breakdown of Ir(CO)₂ already adsorbed on iridium (111) into Ir(CO)* and CO* | harmonic transition-state theory on rev-vdW-DF2 (remark: this method missed its lab check on barriers) | 200 °C forward rate constant, log10(k/s⁻¹) 9.3 | 300 °C forward rate constant, log10(k/s⁻¹) 9.8 | 400 °C forward rate constant, log10(k/s⁻¹) 10.2 | log10 of the site-normalized backward rate constant in s⁻¹ at unit coverages, 300 °C 9.5
the reaction Si2H6* → SiH3SiH2* + H* on Mo(111) | harmonic transition-state theory on rev-vdW-DF2 (remark: this method missed its lab check on barriers; it probably has a faster way to split) | 200 °C forward rate constant, log10(k/s⁻¹) 12.7 | 300 °C forward rate constant, log10(k/s⁻¹) 12.8 | 400 °C forward rate constant, log10(k/s⁻¹) 12.8 | log10 of the site-normalized backward rate constant in s⁻¹ at unit coverages, 300 °C -1.2 | common logarithm of the reaction probability per molecule striking the surface from the gas at 300 °C 0.0
breakdown of OCCHCO already adsorbed on ruthenium (101̄1) into CHCO* and CO* | harmonic transition-state theory on RPBE//rev-vdW-DF2 | 200 °C forward rate constant, log10(k/s⁻¹) 6.9 | 300 °C forward rate constant, log10(k/s⁻¹) 8.2 | 400 °C forward rate constant, log10(k/s⁻¹) 9.0 | log10 of the site-normalized backward rate constant in s⁻¹ at unit coverages, 300 °C 2.0
reaction Co(tmeda)Cl2* + Si* → Co(tmeda)Cl* + SiCl* on Si-terminated CoSi2(111), tmeda: tetramethylethylenediamine | harmonic transition-state theory on optB88-vdW//rev-vdW-DF2 (remark: the same calculation in rev-vdW-DF2 missed its lab check on barriers; only an estimate, as no saddle converged) | log10(kf/s⁻¹) at 200 °C, per site at unit coverages 7.7 | log10(kf/s⁻¹) at 300 °C, per site at unit coverages 8.2 | log10(kf/s⁻¹) at 400 °C, per site at unit coverages 8.6 | log10 of the site-normalized backward rate constant in s⁻¹ at unit coverages, 300 °C 2.3
Al(N(CH₃)₂)Cl(ads) → Al(N(CH₃)₂)(ads) + Cl(ads) on γ-TiAl(110) (Al termination) | harmonic transition-state theory on r2SCAN+rVV10//rev-vdW-DF2 (remark: the same calculation in rev-vdW-DF2 missed its lab check on barriers; the slab's lower magnetic state isn't used) | 200 °C forward rate constant, log10(k/s⁻¹) 2.7 | 300 °C forward rate constant, log10(k/s⁻¹) 4.4 | 400 °C forward rate constant, log10(k/s⁻¹) 5.7 | log10 of the site-normalized backward rate constant in s⁻¹ at unit coverages, 300 °C 12.4
elementary step cyclo[CCCH₂CH₂CHCHCHCH₂]* → cyclo[CCCH₂CH₂CCHCHCH₂]* + H* on the Rh(211) surface | harmonic transition-state theory on optB88-vdW//rev-vdW-DF2 (remark: the same calculation in rev-vdW-DF2 missed its lab check on barriers) | 200 °C forward rate constant, log10(k/s⁻¹) 4.7 | 300 °C forward rate constant, log10(k/s⁻¹) 6.1 | 400 °C forward rate constant, log10(k/s⁻¹) 7.2 | log10 of the site-normalized backward rate constant in s⁻¹ at unit coverages, 300 °C 8.0
decomposition of CH₂CH* into CH₂* + CH* on the Si-terminated (021) facet of TiSi₂ in the C49 structure (cell axes a < c < b) | harmonic transition-state theory on rev-vdW-DF2 (remark: this method missed its lab check on barriers; the barrier may be too low, as DFT didn't follow the whole path) | 200 °C forward rate constant, log10(k/s⁻¹) 4.4 | 300 °C forward rate constant, log10(k/s⁻¹) 5.9 | 400 °C forward rate constant, log10(k/s⁻¹) 6.9 | log10 of the site-normalized backward rate constant in s⁻¹ at unit coverages, 300 °C 2.6
Al(N(CH₃)₂)2* → Al(N(CH₃)₂)* + N(CH₃)₂* on the Al/Sc-terminated Al₃Sc(111) surface | harmonic transition-state theory on r2SCAN+rVV10//rev-vdW-DF2 (remark: the same calculation in rev-vdW-DF2 missed its lab check on barriers) | 200 °C forward rate constant, log10(k/s⁻¹) 5.9 | 300 °C forward rate constant, log10(k/s⁻¹) 7.3 | 400 °C forward rate constant, log10(k/s⁻¹) 8.2 | log10 of the site-normalized backward rate constant in s⁻¹ at unit coverages, 300 °C 9.3
reaction HI* + O* → OH* + I* on Al-terminated θ-CuAl2(001) | harmonic transition-state theory on r2SCAN+rVV10//rev-vdW-DF2 (remark: the same calculation in rev-vdW-DF2 missed its lab check on barriers) | log10(kf/s⁻¹) at 200 °C, per site at unit coverages 11.2 | log10(kf/s⁻¹) at 300 °C, per site at unit coverages 11.3 | log10(kf/s⁻¹) at 400 °C, per site at unit coverages 11.4
dissociation of adsorbed CH₃C(CH₂)CH₂ into adsorbed CH₃C(CH)CH₂ and H on the N/Ti-terminated TiN(100) surface | harmonic transition-state theory on optB88-vdW//rev-vdW-DF2 (remark: the same calculation in rev-vdW-DF2 missed its lab check on barriers) | 200 °C forward rate constant, log10(k/s⁻¹) -7.4 | 300 °C forward rate constant, log10(k/s⁻¹) -3.9 | 400 °C forward rate constant, log10(k/s⁻¹) -1.3 | log10 of the site-normalized backward rate constant in s⁻¹ at unit coverages, 300 °C 8.9
reaction Ni(dmap)2* → Ni(CH3N(CH3)CH2C(CH3)O)(dmap)* + H* on Ni/Si-terminated NiSi(111), dmap: 1-dimethylamino-2-propoxide | harmonic transition-state theory on RPBE//rev-vdW-DF2 | 200 °C forward rate constant, log10(k/s⁻¹) 7.4 | 300 °C forward rate constant, log10(k/s⁻¹) 8.5 | 400 °C forward rate constant, log10(k/s⁻¹) 9.4 | log10 of the site-normalized backward rate constant in s⁻¹ at unit coverages, 300 °C -2.8 | common logarithm of the reaction probability per molecule striking the surface from the gas at 300 °C -6.9
*CH₃CH → *CH₃C + *H on Al₃Ta(110) (Al-terminated) | harmonic transition-state theory on optB88-vdW//rev-vdW-DF2 (remark: the same calculation in rev-vdW-DF2 missed its lab check on barriers) | 200 °C forward rate constant, log10(k/s⁻¹) 4.4 | 300 °C forward rate constant, log10(k/s⁻¹) 5.9 | 400 °C forward rate constant, log10(k/s⁻¹) 7.0 | log10 of the site-normalized backward rate constant in s⁻¹ at unit coverages, 300 °C 10.1
*CH₂CN → *CHCN + *H on RuAl(100) (Al-terminated) | harmonic transition-state theory on r2SCAN+rVV10//rev-vdW-DF2 (remark: the same calculation in rev-vdW-DF2 missed its lab check on barriers) | 200 °C forward rate constant, log10(k/s⁻¹) -0.5 | 300 °C forward rate constant, log10(k/s⁻¹) 2.1 | 400 °C forward rate constant, log10(k/s⁻¹) 3.9 | log10 of the site-normalized backward rate constant in s⁻¹ at unit coverages, 300 °C 5.7
the reaction Al(N(CH3)2)3* + RhCl(CO)2* → Al(N(CH3)2)3Cl* + Rh(CO)2* on Al/Rh-terminated RhAl(110) | harmonic transition-state theory on optB88-vdW//rev-vdW-DF2 (remark: the same calculation in rev-vdW-DF2 missed its lab check on barriers) | log10(kf/s⁻¹) at 200 °C, per site at unit coverages 0.9 | log10(kf/s⁻¹) at 300 °C, per site at unit coverages 3.0 | log10(kf/s⁻¹) at 400 °C, per site at unit coverages 4.5 | log10 of the site-normalized backward rate constant in s⁻¹ at unit coverages, 300 °C 0.2
CH₂CCH* dissociation to CH₂* + CHC* on NiSi₂(111)-Si | harmonic transition-state theory on RPBE//rev-vdW-DF2 | 200 °C forward rate constant, log10(k/s⁻¹) -7.8 | 300 °C forward rate constant, log10(k/s⁻¹) -3.9 | 400 °C forward rate constant, log10(k/s⁻¹) -1.2 | log10 of the site-normalized backward rate constant in s⁻¹ at unit coverages, 300 °C 3.8
dissociation of adsorbed HCN into adsorbed CN and H on the Hf/N-terminated HfN(100) surface | harmonic transition-state theory on r2SCAN+rVV10//rev-vdW-DF2 (remark: the same calculation in rev-vdW-DF2 missed its lab check on barriers; the program warned about an electronic state) | 200 °C forward rate constant, log10(k/s⁻¹) 5.6 | 300 °C forward rate constant, log10(k/s⁻¹) 7.0 | 400 °C forward rate constant, log10(k/s⁻¹) 7.9 | log10 of the site-normalized backward rate constant in s⁻¹ at unit coverages, 300 °C 0.7
reaction of adsorbed SiF with adsorbed H to give adsorbed HF and adsorbed Si on the Si-terminated (101̄2) surface of NbSi₂ | harmonic transition-state theory on optB88-vdW//rev-vdW-DF2 (remark: the same calculation in rev-vdW-DF2 missed its lab check on barriers) | log10(kf/s⁻¹) at 200 °C, per site at unit coverages -11.2 | log10(kf/s⁻¹) at 300 °C, per site at unit coverages -6.9 | log10(kf/s⁻¹) at 400 °C, per site at unit coverages -4.0 | log10 of the site-normalized backward rate constant in s⁻¹ at unit coverages, 300 °C 7.1
*CH₂CH → *C₂H₂ + *H on Mo₅Si₃(110) (Si-terminated) | harmonic transition-state theory on RPBE//rev-vdW-DF2 (remark: the barrier may be too low, as DFT didn't follow the whole path) | 200 °C forward rate constant, log10(k/s⁻¹) 5.2 | 300 °C forward rate constant, log10(k/s⁻¹) 6.5 | 400 °C forward rate constant, log10(k/s⁻¹) 7.5 | log10 of the site-normalized backward rate constant in s⁻¹ at unit coverages, 300 °C 3.3
dissociation of adsorbed CH₃NCH into adsorbed CH₂NCH and an adsorbed H atom on Si-terminated IrSi(011) (axes b < a < c) | harmonic transition-state theory on optB88-vdW//rev-vdW-DF2 (remark: the same calculation in rev-vdW-DF2 missed its lab check on barriers) | 200 °C forward rate constant, log10(k/s⁻¹) 0.1 | 300 °C forward rate constant, log10(k/s⁻¹) 2.2 | 400 °C forward rate constant, log10(k/s⁻¹) 3.7 | log10 of the site-normalized backward rate constant in s⁻¹ at unit coverages, 300 °C 7.9
the reaction Ni(CH2CHCH2)(Cp)* → Ni(CH2CCH2)(Cp)* + H* on Ni-terminated δ-Ni2Si(100) (axes b < a < c) | harmonic transition-state theory on r2SCAN+rVV10//rev-vdW-DF2 (remark: the same calculation in rev-vdW-DF2 missed its lab check on barriers; the barrier may be too low, as DFT didn't follow the whole path; DFT didn't follow the whole path) | 200 °C forward rate constant, log10(k/s⁻¹) -1.2 | 300 °C forward rate constant, log10(k/s⁻¹) 1.3 | 400 °C forward rate constant, log10(k/s⁻¹) 3.1 | log10 of the site-normalized backward rate constant in s⁻¹ at unit coverages, 300 °C 3.5 | common logarithm of the reaction probability per molecule striking the surface from the gas at 300 °C 0.0
decomposition of surface-bound CH₃CO to surface-bound CH₃C and oxygen adatom on Pt(111) | harmonic transition-state theory on RPBE//rev-vdW-DF2 | 200 °C forward rate constant, log10(k/s⁻¹) -11.2 | 300 °C forward rate constant, log10(k/s⁻¹) -7.1 | 400 °C forward rate constant, log10(k/s⁻¹) -4.2 | log10 of the site-normalized backward rate constant in s⁻¹ at unit coverages, 300 °C -1.8
the reaction SiFI* → SiF* + I* on Si-terminated PtSi(011) (axes b < a < c) | harmonic transition-state theory on rev-vdW-DF2 (remark: this method missed its lab check on barriers) | 200 °C forward rate constant, log10(k/s⁻¹) 11.9 | 300 °C forward rate constant, log10(k/s⁻¹) 12.0 | 400 °C forward rate constant, log10(k/s⁻¹) 12.1 | log10 of the site-normalized backward rate constant in s⁻¹ at unit coverages, 300 °C 8.1
decomposition of surface-bound CHC(O)CF₂O to surface-bound CHC(CF₂)O and oxygen adatom on Cu(111) | harmonic transition-state theory on RPBE//rev-vdW-DF2 | 200 °C forward rate constant, log10(k/s⁻¹) -2.4 | 300 °C forward rate constant, log10(k/s⁻¹) 0.4 | 400 °C forward rate constant, log10(k/s⁻¹) 2.3 | log10 of the site-normalized backward rate constant in s⁻¹ at unit coverages, 300 °C 9.2
Cl–H bond cleavage (HCl* → Cl* + H*) on the N-covered (9.7 atoms/nm²) Si termination of tetragonal MoSi₂(112), surface cell area 1.24 nm² | harmonic transition-state theory on r2SCAN+rVV10//rev-vdW-DF2 (remark: the same calculation in rev-vdW-DF2 missed its lab check on clean surfaces' barriers; the surface itself rearranges; an adsorbed state may be short-lived; only a state on top of the layer, and a chemisorbed one may have been missed; the layer has a lower arrangement that the search missed; the barrier may be too high, as the path starts above the reactants' lowest state; may include a further rebuilding of the surface) | 200 °C forward rate constant, log10(k/s⁻¹) 7.4 | 300 °C forward rate constant, log10(k/s⁻¹) 8.4 | 400 °C forward rate constant, log10(k/s⁻¹) 9.1
the reaction CHNH* → CNH* + H* on Al/Co-terminated CoAl(110) | harmonic transition-state theory on RPBE//rev-vdW-DF2 | 200 °C forward rate constant, log10(k/s⁻¹) 3.4 | 300 °C forward rate constant, log10(k/s⁻¹) 5.2 | 400 °C forward rate constant, log10(k/s⁻¹) 6.4 | log10 of the site-normalized backward rate constant in s⁻¹ at unit coverages, 300 °C 2.2
elementary step *AlBr → *Al + *Br on W(110) | harmonic transition-state theory on optB88-vdW//rev-vdW-DF2 (remark: the same calculation in rev-vdW-DF2 missed its lab check on barriers; an earlier saddle may be higher) | 200 °C forward rate constant, log10(k/s⁻¹) 9.2 | 300 °C forward rate constant, log10(k/s⁻¹) 9.7 | 400 °C forward rate constant, log10(k/s⁻¹) 10.1 | log10 of the site-normalized backward rate constant in s⁻¹ at unit coverages, 300 °C 7.8 | common logarithm of the reaction probability per molecule striking the surface from the gas at 300 °C 0.0
transfer of one chlorine atom from adsorbed MoNCl₄ to the Mo/N-terminated β-Mo₂N(001) surface to leave adsorbed MoNCl₃ | harmonic transition-state theory on optB88-vdW//rev-vdW-DF2 (remark: the same calculation in rev-vdW-DF2 missed its lab check on barriers) | 200 °C forward rate constant, log10(k/s⁻¹) 5.2 | 300 °C forward rate constant, log10(k/s⁻¹) 6.4 | 400 °C forward rate constant, log10(k/s⁻¹) 7.3 | log10 of the site-normalized backward rate constant in s⁻¹ at unit coverages, 300 °C -2.9
the reaction H2O* → OH* + H* on Si-terminated Mo3Si(110) | harmonic transition-state theory on rev-vdW-DF2 (remark: this method missed its lab check on barriers) | 200 °C forward rate constant, log10(k/s⁻¹) 4.9 | 300 °C forward rate constant, log10(k/s⁻¹) 6.2 | 400 °C forward rate constant, log10(k/s⁻¹) 7.2 | log10 of the site-normalized backward rate constant in s⁻¹ at unit coverages, 300 °C 3.0 | common logarithm of the reaction probability per molecule striking the surface from the gas at 300 °C -4.6